Calculated properties

We ran PBEsol ΔSCF on r²SCAN+rVV10 geometries on a Cl atom (bonded to Hf, and to Hf of the surface) of intact adsorbed HfCl4 on (1̄11) face of monoclinic-phase HfO₂ hydroxylated to 2.3 terminal and 2.3 bridging OH nm⁻² with 2.3 coadsorbed H₂O nm⁻² (θ = 0.76 nm⁻²) (remark: its lab check passed, but had no case like this; a bond of the surface opens) and found that its Cl 2p3/2 core-level binding energy (CLBE, from the surface's pre-adsorption vacuum level, aligned to one measured peak) is 203.98 eV.
When one H2O molecule in amorphous Y₂Si₂O₇ network (site of lowest insertion energy in one supercell, nearest atom of the unperturbed glass 2.19 Å from its center, tightest contact H–O 1.23 Å, thermal motion neglected) is calculated with r²SCAN+rVV10 (remark: a learned potential made the glass; for the intact gas, which may also react with the glass), the atoms-in-molecules (AIM) net molecular charge is -0.03 e, the greatest distance between bonded atoms of the molecule is 1.146 Å, the max. atomic displ. (host atoms) is 0.43 Å and the glass strain energy is 0.89 eV.
We ran r2SCAN on ZrN (#225) ((110)[11̄0] shear at a constant hydrostatic pressure of 4 GPa, other stress components relaxed, stress and strain relative to the hydrostatic state) and found that its volumetric strain at a shear strain of 1.4% is 0.0 %, its volumetric strain at a shear strain of 3.5% is 0.2 %, its volumetric strain at a shear strain of 7% is 0.8 % and its volumetric strain at a shear strain of 10.5% is 1.7 %.
When the gas-phase ligand exchange Ir(acac)3 + AlH3 → IrH(acac)2 + AlH2(acac) (acac: acetylacetonate) is calculated with ωB97X-D3(BJ), the singlet TS entropy relative to isolated reactants (T = 298 K, p = 1 bar) is -153.7 J/(mol K) and the zero-point energy correction to the activation enthalpy from separated reactants (singlet pathway) is 12.0 kJ mol⁻¹.
We ran r²SCAN+rVV10 on one Cl2 molecule in amorphous SiO₂ structure of typical density obtained via bond-switching moves (site of lowest insertion energy in one supercell, nearest atom of the unperturbed glass 2.88 Å from its center, tightest contact Cl–O 3.10 Å, thermal motion neglected) (remark: the glass is a bond-switching model) and found that its atoms-in-molecules (AIM) net molecular charge is 0.01 e, its bond distance within the molecule is 1.981 Å, its max. atomic displ. (host atoms) is 0.14 Å and its glass strain energy is 0.03 eV.
We ran r²SCAN+rVV10 on a loss peak (mostly the bend of NH bonded to two Si) in the infrared difference spectrum (after less before, reacting groups only, field normal to the surface, 20 cm-1 line width) of the step N-H* + HfCl4 → N-HfCl3* + HCl on (0001) surface of β-Si₃N₄ bearing 6.0 NH₂ and 6.0 NH per square nanometer (supercell cross-section 1.5 nm²) (remark: such values missed their lab check in r2SCAN+rVV10; the product may have lower forms) and found that its harmonic normal-mode frequency is 1229 1/cm.
When the loss of one H atom from adsorbed CH₃OH to the Ir(111) surface, leaving CH₂OH* and H*, at a CO precoverage of 3.9 per nm² (cell cross-section 1.03 nm^2) is calculated with harmonic transition-state theory on rev-vdW-DF2 (remark: this method missed its lab check on clean surfaces' barriers), the log10(k1/s⁻¹), forward step, T = 200 °C is 4.6, the log10(k1/s⁻¹), forward step, T = 300 °C is 6.0, the log10(k1/s⁻¹), forward step, T = 400 °C is 6.9 and the base-10 logarithm of the per-site reverse rate constant in s⁻¹ at 300 °C and unit coverages is 5.5.
When one impact of a neutral 5 eV Cl atom on Si(100)-2×1 fully covered by Br-Si-Si-Br dimers (normal incidence aimed 0.93 Å from Br and 0.70 Å from Si, the first 2.1 Å above the top and the second at the top, slab at 0 K, host's highest atom as depth zero with negative values above it) is calculated with r²SCAN molecular dynamics (remark: one trajectory, not a mean), the projectile depth at 75.3 fs is -3.43 Å, the projectile depth at 93.8 fs is -3.48 Å, the projectile depth at 133.1 fs is -3.71 Å, the projectile depth at 174.6 fs is -4.45 Å, the projectile depth at 195.1 fs is -4.91 Å and the projectile depth at 237 fs is -5.80 Å.
When Ru in an interstitial position in Al₇BN₈ (#8) (chemically ordered alloy) is calculated with DD-RSH-CAM (remark: a lower state may be missing; less sure for a partly filled d or f shell; the carriers may be the host's own; a charge may not be stable; this method missed its lab check), the trap level Et − Ev (−1/−2) is 5.36 eV and the trap depth Ec − Et (−1/−2) is 0.54 eV.
When iodine-doped SnO₂ (space group P42/mnm) with 3.12% of the oxygen substituted (1.7×10²¹ dopant atoms/cm³) (q = 0 dopants in a periodic supercell, undoped-host r2SCAN lattice parameters, site symmetry Cs, scalar-relativistic) is calculated with LAK on r²SCAN geometries (remark: the same calculation in HSE06 missed its lab check; the host is distorted throughout the cell; another form is close in energy, and other methods may prefer it), the optical effective mass along the c axis (undoped host, rigid bands, same electron concentration) is 0.397 m₀ and the optical effective mass for E ⊥ c (pure host, rigid bands, equal electron count) is 0.489 m₀.
We ran DD-r²SCAN on a Ca–P defect pair (Ca_Ga–P_N) in wurtzite GaN (#186) (M_tot = 0 μ_B at q = +3, M_tot = 1 μ_B at q = +2, metastable state at q = +2) (remark: it has rearranged away from the named sites; one charge is never the lowest (negative U); the same atoms are lower as another defect; a lower electronic state was found; such values missed their lab check) and found that its Franck–Condon shift dFC in charge state +3, from the geometry of charge state +2 is 1.65 eV and its Franck–Condon shift dFC in charge state +2, from the geometry of charge state +3 is 2.19 eV.
When SiH₃N(CH₃)₂ adsorbed on Si-terminated tetragonal WSi₂(112) precovered with 4.0 N(CH₃)₂ per nm² (cell cross-section 1.24 nm^2) is calculated with r²SCAN+rVV10//rev-vdW-DF2 (remark: the same calculation in rev-vdW-DF2 missed its lab check on clean surfaces; it binds differently on the clean surface), the adsorption energy relative to that on the clean surface (positive = destabilized) is 1.02 eV.
We ran PBEsol on r²SCAN geometries on Pt-for-Pd substitution in amorphous Pd₈₀Si₂₀ (average over sites) (remark: the same calculation in r2SCAN missed its lab check; a learned potential made the glass; sites were chosen for an easy hop of the host's atom) and found that its vacancy-hop activation energy relative to Pd self-diffusion (migration barrier difference minus binding energy) is 0.05 eV.
When Cl substituting for Si at the metastable form of the coincidence interface of Si-terminated NiSi2(111) with N-terminated TiN(111) (1 solute per 0.88 nm², 7:12 surface unit cell match, twist angle 10.9°, TiN strain -2.8% and -2.8%) is calculated with r2SCAN (remark: this method missed its lab check; an idealized interface, with no sites tried inside the TiN; the clean interface may be only metastable; the conductor would break within itself first; the fracture surfaces are metastable), the free-surface minus interface segregation energy per solute atom (Rice-Wang, negative = embrittling), with the solute on the NiSi₂ fracture surface is -3.17 eV and the change in interfacial work of separation ΔW_sep per area, solute on the NiSi₂ side after fracture is -0.58 J/m².
When the thermal ALD cycle CoH(PF₃)₄ → purge → SiH₄ → purge → H₂ → purge for CoSi₂ on the Si-terminated (111) surface of CoSi₂ (doses: 10 Pa for 2 s then 100 Pa for 10 s then 100 Pa for 10 s, with 5 s purges) is calculated with a mean-field microkinetic model on optB88-vdW//rev-vdW-DF2 (worse than guessing on published processes) (remark: this model missed its lab check; growth from the precursor alone may be false; unlimited, CVD-like growth from an endless supply of gas; the precursor alone deposits more if its residues can form a compound), the net areal density of Co atoms added per cycle at 400 °C is 1.2 atoms/nm² and the net areal density of Si atoms added per cycle at 400 °C is 2.4 atoms/nm².
We ran r2SCAN on vacancy-assisted Pd migration in TiAlN₂ (#141) (atomically ordered alloy, impurity substituting for nitrogen and paired with a vacant nitrogen site) (remark: this method missed its lab check) and found that its Q at fixed vacancy concentration is 2.68 eV.
We ran r²SCAN+rVV10 on N-substituted t-phase Hf₀.₅Zr₀.₅O₂ (space group P42/nmc), 3.12% of anion sites N, 1.56% of O sites vacant for charge compensation (polar-phase (001) in-plane lattice, ε∥ = -2%, this phase in its lowest-energy epitaxial orientation, single quasirandom Hf₁₆Zr₁₆O₆₁N₂ supercell) (remark: not checked against measurements) and found that its shortest cell edge in the pseudocubic setting is 4.941 Å, its intermediate pseudo-cubic cell parameter is 5.129 Å and its length of the longest pseudocubic cell edge is 5.143 Å.
When Ir on Mg's site in MgAl2O4 spinel (Fd-3m) is calculated with r²SCAN with HSE06 band edges (remark: a further charge may be stable), the most positive thermodynamically stable charge state is 3 e and the lowest stable net charge is -3 e.
When Cu replacing Al in ordered Ga₀.₇₅Al₀.₂₅P (#215) (chemically ordered alloy) is calculated with HSE06 (remark: this method missed its lab check on levels), the PL band width W(300 K) for electron capture by the -1 state is 0.25 eV.
We ran RPBE on r²SCAN geometries on dissolved Fe in V₂N (#162) (rich limits from the elemental reference phases or the onset of spontaneous vacancy formation, neglecting secondary compound phases) (remark: not checked against measurements) and found that its equilibrium activation energy for diffusion by the interstitial mechanism, relative to its most stable site (V-rich limit) is 3.39 eV and its equilibrium activation energy for diffusion by the interstitial mechanism, relative to its most stable site (N-rich limit) is 4.66 eV.
When I in an interstitial position in IrO₂ (#136) (minimum-energy I site, neighbors: 3 O and 1 Ir, with Ir dislodged from host lattice sites) is calculated with r2SCAN, the closest I-O contact is 1.96 Å, the closest I-Ir contact is 2.35 Å and the I–vacancy distance (vacancy on the nearest ideal Ir site) is 1.17 Å.
We ran HSE06 on r²SCAN geometries on an O atom (bonded to 1 Ga and 2 Zn at 1.80 to 1.95 Å) in amorphous Ga-Zn-O with Ga:Zn = 5:1 (defect-free, melt-quenched sample 5) (remark: such values missed their lab check; a learned potential made the glass) and found that its oxygen-17 quadrupolar coupling C_Q is 5.51 MHz.
We ran r2SCAN on a regular As-As bond with added H and OH near the interface of Al2O3 on As-terminated In0.5Ga0.5As(001) (distance from interface 1 1.2 Å, within In₀.₅Ga₀.₅As, upper (001) face ending in As and adjoining Al₂O₃) (remark: one site in one model; this method missed its lab check) and found that its O-H bond length, charge state 0 is 0.969 Å, its O-H stretch harmonic vibrational frequency in the 0 charge state is 3558 1/cm, its anharmonic O-H stretch wavenumber, charge state 0 is 3299 1/cm, its harmonic O-D stretching-mode wavenumber in the 0 charge state is 2590 1/cm and its anharmonic ν(O-D), q = 0 is 2453 1/cm.
When one N2 molecule in x = 1.5 composition of a-SiOₓ modeled by Si₄₄O₆₆ (at one cell's bottleneck, in a ring of 6 Si and 6 O atoms, centred 1.96 Å from the nearest atom of the undisturbed glass, closest contact N to O 2.44 Å) is calculated with transition-state theory on r²SCAN+rVV10 (remark: not checked against measurements; the glass is a bond-switching model; uncertain by an order of magnitude or more; a real film may be far more permeable), the log₁₀ gas permeability in mol·m/(m²·s·Pa), that cell, dilute limit, 25 °C is -43.8, the log₁₀ gas permeability in mol·m/(m²·s·Pa), that cell, dilute limit, 200 °C is -33.2, the log₁₀ gas permeability in mol·m/(m²·s·Pa), that cell, dilute limit, 400 °C is -27.8 and the log₁₀ gas permeability in mol·m/(m²·s·Pa), that cell, dilute limit, 900 °C is -22.3.